[PET-MAD-S 1.6+D3(BJ) (machine-learned potential)] C23H25NO4 (P-1, #2) (remark: without LO-TO splitting): highest Γ-point phonon frequency = 3265 cm^-1
[rVV10] CH3N3O2Se (P-1, #2) (remark: without LO-TO splitting): highest Γ-point phonon frequency = 3096 cm^-1
[PET-OMat-S (machine-learned potential)] Sn2AuCu4Ag (Pmm2, #25) (remark: without LO-TO splitting): highest Γ-point phonon frequency = 187 cm^-1
[GGA-PBEsol] Fe3Pt4Al (Pmmm) (remark: without LO-TO splitting): highest Γ-point phonon frequency = 268 cm^-1
[PET-OMat-S (machine-learned potential)] BAl3N2As2 (Cmm2, #35) (remark: without LO-TO splitting): highest Γ-point phonon frequency = 831 cm^-1
[GGA-PBEsol] YMg4Na3 (P4/mmm, #123) (remark: without LO-TO splitting): highest Γ-point phonon frequency = 194 cm^-1
[r²SCAN] AuW4GeC2 (P-6m2, #187) (remark: without LO-TO splitting): highest Γ-point phonon frequency = 637 cm^-1
[PET-OMat-S (machine-learned potential)] Al5Rh6Ti (Cmmm, #65) (remark: without LO-TO splitting): highest Γ-point phonon frequency = 362 cm^-1